Cs3MgInSn3 [Pnma], (010) surface by r²SCAN → E_surf 0.19 J/m^2
CoMnB [Fmmm, orthorhombic], (103) facet by r²SCAN → E_surf 2.44 J/m^2
V2BeO6 [P3_212, trigonal], (10-11) facet by r²SCAN (remark: perhaps lowered by a distortion) → E_surf 0.70 J/m^2
Bi2InCdNa [P2/m, monoclinic], (011) facet by r2SCAN+rVV10 → E_surf 0.39 J/m^2
Bi2TlRb2F10 [Pmmm, orthorhombic], (051) facet by r²SCAN → E_surf 0.22 J/m^2
La2Th3 [I4/mmm], (107) surface by r2SCAN+rVV10 → E_surf 1.15 J/m^2
Mn2Al3 [P4132], (210) surface by r²SCAN → E_surf 1.53 J/m^2
Ni24Fe3Ge4Sb [Pm-3m, cubic], (110) facet by r²SCAN → E_surf 2.12 J/m^2
RaTl2GeTe4 [I-42m, tetragonal], (110) facet by r²SCAN (remark: may be polar) → E_surf 0.34 J/m^2
IrNiSbO6 [P4_2nm, tetragonal], (101) facet by r2SCAN+U → E_surf 1.59 J/m^2
LaBa2F7 [Immm, orthorhombic], (031) facet by r²SCAN → E_surf 0.43 J/m^2
Ag3Mn(NO3)F6 [P1], (1-11) surface by r²SCAN → E_surf 0.32 J/m^2
In13P11S3 [P3], (21-30) surface by r²SCAN (remark: may be polar) → E_surf 0.67 J/m^2
YFeSi2 [Cmcm], (150) surface, no spin by GGA-PBEsol → E_surf 1.66 J/m^2
MoV8Ge [P2/m, monoclinic], (101) facet by r²SCAN → E_surf 2.54 J/m^2
Bi2Ag2SrBa [Pnnm, orthorhombic], (211) facet by r2SCAN+rVV10 → E_surf 0.72 J/m^2
C14 Laves phase Fe2Nb [P6_3/mmc, hexagonal], (10-13) facet by r²SCAN → E_surf 2.68 J/m^2
B2S2O9 [C2, monoclinic], (001) facet by r2SCAN+rVV10 → E_surf 0.12 J/m^2
IrRuBa3LiO9 [P6_3mc, hexagonal], (10-10) facet by r²SCAN → E_surf 0.67 J/m^2
α-ferric oxide [R-3c, rhombohedral], (11-20) facet by r²SCAN → E_surf 1.39 J/m^2 [experiment: Fe2O3 (R-3c): mean surface energy 1.357 J/m²]
MgOs2O6 [R3], (0001) surface by r²SCAN (remark: may be polar) → E_surf 1.37 J/m^2
HfN (hafnium nitride) [P6_3/mmc, hexagonal], (20-21) facet by r²SCAN → E_surf 2.12 J/m^2
Mo2N3 [Cmc21], (010) surface by r²SCAN (remark: perhaps lowered by a distortion) → E_surf 1.03 J/m^2
Ni4Nb4TaP4 [I4/m, tetragonal], (321) facet, treated as non-magnetic by r²SCAN → E_surf 2.25 J/m^2
LiSbBr4 [P2/m, monoclinic], (11-3) facet by r2SCAN+rVV10 → E_surf 0.17 J/m^2
Fe3GeH [Pm-3m], (221) surface by r²SCAN → E_surf 1.47 J/m^2
Pd14Co2S7 [Fmm2, orthorhombic], (010) facet by GGA-PBEsol → E_surf 1.09 J/m^2
Mn2Li2Na2P2S [I4mm, tetragonal], (100) facet by r²SCAN → E_surf 0.81 J/m^2
Cu2Ni6Co2H5 [P-3m1, trigonal], (0001) facet by GGA-PBEsol → E_surf 1.45 J/m^2
LiGeTe2 [R-3m, rhombohedral], (10-14) facet by r2SCAN+rVV10 → E_surf 0.34 J/m^2
Ba2Fe2O5 (dibarium ferrite) [Ama2, orthorhombic], (100) facet by r²SCAN → E_surf 0.78 J/m^2
FeMn4Cr5H10 [P4/m, tetragonal], (100) facet by r²SCAN → E_surf 1.63 J/m^2